Calculated properties

[DFT-PBEsol] Hf3Cr2C2N3 in R3m, on the lattice of Ti3Cr2C2N3 (remark: doubtful): total magnetic moment per atom = 0.02 Bohr magnetons per atom